First-principles data

a-In–Ga–Zn–O with cation ratio In:Ga:Zn = 1:4:1, O atom (bonded to 1 In and 2 Ga; 3.44 Å from the defect) at interstitial H (charge -1; as a hydroxyl; nearest metals Ga at 2.5 Å, Ga at 2.7 Å, In at 2.7 Å, In at 2.7 Å and Zn at 2.8 Å) / LAK on r2SCAN geometries (remark: such values missed their lab check; a learned potential made the glass; metals trap two of the electrons, and in HSE06 such forms are almost never as stable as charge +1; includes a lasting rearrangement of the glass) / quadrupole coupling C_Q of ¹⁷O 4.06 MHz
gas-phase ligand transfer Co(acac)2 + SiCl₄ -> Co(acac)Cl + SiCl₃OC(CH₃)(CHC(CH₃)(O)), acac: acetylacetonate / transition-state theory with Eckart tunneling on ωB97M-V//ωB97X-D3(BJ) (remark: not checked against measurements) / log10 of the rate constant in cm³ molecule⁻¹ s⁻¹ (100 °C, high-pressure limit) -18.8 / log10 of the rate constant in cm³ molecule⁻¹ s⁻¹ (200 °C, high-pressure limit) -18.1 / log10 of the rate constant in cm³ molecule⁻¹ s⁻¹ (300 °C, high-pressure limit) -17.5 / log10 of the rate constant in cm³ molecule⁻¹ s⁻¹ (400 °C, high-pressure limit) -17.1
SiH₂Cl₂ adsorbed on hydroxylated MgO(111), with 13.1 bridging OH per nm², molecular adsorption, coverage 1.09 nm⁻² / r2SCAN+rVV10 (remark: at best metastable, as a reacted form is lower in r2SCAN+rVV10; a bond of the surface opens) / net Bader charge on the adsorbate 0.02 e / vacuum level shift on adsorption 2.76 eV
Zn/Ge co-doped rocksalt GaN with 16.7% Zn and 16.7% Ge on the cation sites, stress-free, Ga₃₂Zn₈Ge₈N₄₈ SQS supercell, one configuration / r2SCAN+rVV10 / mean Bader charge of Ga 1.75 e / mean Bader charge of Ge 2.12 e / mean Bader charge of Zn 1.22 e / mean Bader charge of N -1.73 e
hydroxylated α-Al₂O₃(0001) surface with 15.3 bridging OH groups per nm², band of the antisymmetric Al-C stretch of CH3 bonded to Al (mixed with the rock of CH3 bonded to Al; the higher in wavenumber of 2 such; 2 modes per cell) at the reacting site after the step O-SiMe3* + Al2Me6 → O-Al2Me5* + SiMe4 (earlier: SiMe3(NMe2) binds at O-H and loses NMe2 as HNMe2), simulation cell of 1.4 nm² / r2SCAN+rVV10 (remark: such values missed their lab check in r2SCAN+rVV10; the product may have lower forms) / harmonic wavenumber (intensity-weighted mean) 646 cm-1
amorphous In-Zn mixed oxide with a molar In-to-Zn ratio of 5:1, O atom (bonded to 4 In; 3.91 Å from the defect) at an O vacancy holding two H (charge 0; as two H on metals; the missing O was bonded to 3 In; nearest metals In at 1.8 Å, In at 2.2 Å, In at 2.3 Å, In at 3.1 Å and In at 3.3 Å) / HSE06 on r2SCAN geometries (remark: such values missed their lab check; a learned potential made the glass; includes a lasting rearrangement of the glass) / quadrupole coupling C_Q of ¹⁷O 2.81 MHz
beta-Si₃N₄, palladium at the silicon position, charge -1, spin 3/2, about Cs symmetry, nucleus: N with 3 Si at 1.75 Å, 2.94 Å from the atom with the most spin / PBEsol on HSE06 geometries (remark: the ground state is unsure) / isotropic ¹⁴N hyperfine coupling a 2.06 MHz / axial ¹⁴N hyperfine coupling b (A∥ = a + 2b) 0.84 MHz / quadrupole coupling eQVzz/h of ¹⁴N -1.98 MHz / net spin on the atom (in its Voronoi cell) 0.047 electrons
gaseous AlMe2(SiMe3), name: dimethyl(trimethylsilyl)aluminium / binary-encounter-Bethe (BEB) theory on G0W0 levels//ωB97X-D3(BJ) (remark: not checked against measurements) / total electron-impact ionization cross section at 70 eV 23.8 Å² / total electron-impact ionization cross section at 100 eV 22.5 Å² / total electron-impact ionization cross section at 200 eV 17.1 Å² / total electron-impact ionization cross section at 500 eV 9.69 Å² / total electron-impact ionization cross section at 1000 eV 5.79 Å²
p(2×1)-O/W(110) (0.5 ML, threefold hollow), C atom (in CH3; bonded to 3 H, and to 3 W of the surface) of the adsorbed product of the step InMe3 → InMe2* + Me*, adsorbed at an areal density of 0.88/nm² / RPBE ΔSCF on r2SCAN+rVV10 geometries (remark: its lab check passed, but had no case like this; the product may have lower forms) / core-level C 1s binding energy (from the Fermi level, calibrated to one measured line) 284.02 eV
reaction Ti(N(CH3)2)3(Cp)* → Ti(N(CH3)2)2(Cp)* + N(CH3)2* on Si-terminated C54-TiSi2(111) precovered with 17.6 Ti per nm², A = 1.82 nm² / harmonic transition-state theory on r2SCAN+rVV10//rev-vdW-DF2 (remark: the same calculation in rev-vdW-DF2 missed its lab check on clean surfaces' barriers; the program warned about an electronic state; an adsorbed state may be short-lived; the surface itself rearranges; may be too fast, as any rise to the separated fragments isn't counted) / log10 of the forward rate constant in s⁻¹ (200 °C) 6.1 / log10 of the forward rate constant in s⁻¹ (300 °C) 7.1 / log10 of the forward rate constant in s⁻¹ (400 °C) 7.9
zircon (ZrSiO₄), molybdenum in an interstitial position / DFT-HSE06 (remark: a lower state may be missing; this method missed its lab check) / highest stable charge 6 e / lowest stable charge -2 e
cubic GaAs, niobium at the gallium position, net charge +1, 1 unpaired e⁻, 1E20 defects/cc, free-carrier scattering omitted / HSE06 (partly with r2SCAN force constants) + T-matrix and Boltzmann transport (remark: the same calculation in r2SCAN missed its lab check on dopants that give free carriers; the defect's scattering is probably a little low; leaves out scattering by the defect's spin or reorientation; from a small supercell, whose images affect the defect strongly) / mean phonon-defect scattering rate (0.5 THz) 0.056 ns⁻¹ / mean phonon-defect scattering rate (1 THz) 1.2 ns⁻¹ / mean phonon-defect scattering rate (1.5 THz) 9.6 ns⁻¹ / mean phonon-defect scattering rate (2 THz) 80 ns⁻¹ / mean phonon-defect scattering rate (3 THz) 44 ns⁻¹ / mean phonon-defect scattering rate (4 THz) 8.3 ns⁻¹
PbGeSSe monolayer of the SnS structure type whose top side carries Ge and S and whose bottom side carries Pb and Se, lowest-lying structure retained from a 2×2-cell search, lattice of the polar form, space group P2 / r2SCAN+rVV10 (remark: not checked against measurements; only roughly relaxed, and may have returned to the polar or another known form) / energy relative to the polar form -15.00 meV per 4-atom cell / magnitude of the electrostatic potential step across it 1.20 V / thickness between its outer atomic planes 2.65 Å
free-standing (100) slab of antipolar orthorhombic (Pbca) HfO₂ with 6 cation layers, indexed with a = 10.0 Å, b = 5.2 Å, c = 5.0 Å, coverage of 1 HF per 26 Å² on each surface / HSE06 on r2SCAN+rVV10 geometries (remark: not checked against measurements; the bare film is only metastable) / energy change from the bare film (per HF taken up, negative if favorable) -2.308 eV
cubic BAs [F-43m], interstitial Ar / DFT-r2SCAN / Bader charge of the Ar atom (defect charge +1) -0.17 e / Bader charge of the Ar atom (defect charge 0) -0.20 e
amorphous In-Ga mixed oxide with a molar In-to-Ga ratio of 2:1, In atom (bonded to 6 O at 2.11 to 2.28 Å), melt-quench model no. 7, without defects / LAK on r2SCAN geometries (remark: such values missed their lab check, which had only other elements; a learned potential made the glass; the sign means little, as η is near 1) / quadrupole coupling C_Q of ¹¹⁵In -140 MHz
amorphous In-Ga mixed oxide with a molar In-to-Ga ratio of 1:2, Ga atom (bonded to 5 O; 3.33 Å from the defect) at interstitial H (charge +1; as a hydroxyl; nearest metals Ga at 2.4 Å, Ga at 2.5 Å, In at 3.0 Å, Ga at 3.2 Å and Ga at 3.3 Å) / HSE06 on r2SCAN geometries (remark: such values missed their lab check; a learned potential made the glass; includes a lasting rearrangement of the glass) / quadrupole coupling C_Q of ⁷¹Ga 17.3 MHz
amorphous Ga-Zn mixed oxide with a molar Ga-to-Zn ratio of 1:2, Zn atom (bonded to 4 O; to 3 O without the defect; 2.51 Å from the defect) at an O vacancy holding one H (charge -1; as H on metal; the missing O was bonded to 3 Ga; nearest metals Ga at 1.5 Å, Ga at 1.9 Å, Ga at 2.0 Å, Zn at 2.5 Å and Zn at 3.4 Å) / DFT-r2SCAN (remark: such values missed their lab check; a learned potential made the glass; it may ionize in a larger cell; metals trap two of the electrons, and in HSE06 such forms are almost never as stable as charge +1) / quadrupole coupling C_Q of ⁶⁷Zn 35.9 MHz / field-gradient asymmetry η 0.11
hydrogenated amorphous silicon carbide (a-SiC:H, 42 at.% H, Si₄₀C₄₄H₆₀ cell), reaction Si-CH3 + HBr → Si-Br + CH4 of one molecule with one Si-CH3 bond, one 1.89 Å Si–C bond selected for low product energy, attacked Si with 4 C neighbours, leaving C with 3 H and 1 Si neighbours at 104°, 109° and 122° to the bond / rev-vdW-DF2 on r2SCAN+rVV10 geometries (remark: not checked against measurements; the glass is a bond-switching model) / energy of the molecule beside the bond before it reacts (relative to the free gas and the empty glass) -0.27 eV
gas-phase ligand-exchange reaction TaCl₅ + GeH₄ → TaHCl₄ + GeH₃Cl / transition-state theory with Eckart tunneling on ωB97M-V//ωB97X-D3(BJ) (remark: not checked against measurements) / log10 of the rate constant in cm³ molecule⁻¹ s⁻¹ (100 °C, high-pressure limit) -25.7 / log10 of the rate constant in cm³ molecule⁻¹ s⁻¹ (200 °C, high-pressure limit) -23.0 / log10 of the rate constant in cm³ molecule⁻¹ s⁻¹ (300 °C, high-pressure limit) -21.2 / log10 of the rate constant in cm³ molecule⁻¹ s⁻¹ (400 °C, high-pressure limit) -19.9
SiH₂SiH₂* → 2 SiH₂* on Si/Ti-terminated Ti₅Si₃(0001) / rev-vdW-DF2 (remark: the program warned about an electronic state) / Si-Si distance in the transition state (breaking bond) 3.23 Å / magnitude of the transition state's imaginary frequency (rigid slab) 85 cm-1 / net Bader charge on the adsorbate in the transition state -1.02 e / zero-point correction to the forward barrier -0.07 eV
hydroxyl-covered (0001) facet of hexagonal-phase La₂O₃ (10.0 OH/nm²), band of the bend of OH bonded to three La (mixed with the bend of OH bonded to Hf and La; the 2nd highest in wavenumber of 4 such; one mode per cell) at the reacting site after the step O-H* + O-HfCl3* → (O)2HfCl2* + HCl (earlier: HfCl4 binds at O-H and loses Cl as HCl), simulation cell of 1.2 nm² / r2SCAN+rVV10 (remark: one of several forms of this termination; the product may have lower forms) / share of the named motion in the band 60 %
AlAs [F-43m], in compression along [110], other stresses relaxed / DFT-PBEsol (remark: past the first instability in r2SCAN) / true compressive stress (at 14% compressive strain) 19.8 GPa / true compressive stress (at 16% compressive strain) 21.3 GPa / true compressive stress (at 18% compressive strain) 20.9 GPa
M-phase (P21/c) ZrO₂ (-111) film with 6 layers of metal ions and vacuum on both sides, scandium doping in the second cation plane, 2 Sc in place of Zr plus 1 O vacancy per 44 Å², bare surfaces / r2SCAN+rVV10 (remark: not checked against measurements; includes a move of the O vacancy to the surface; the k-mesh can miss a band edge) / ionisation energy (face near the dopants) 6.21 eV / ionisation energy (far face) 6.84 eV / electron affinity (face near the dopants) 2.31 eV / electron affinity (far face) 2.94 eV / calculated band gap (counting any surface states) 3.90 eV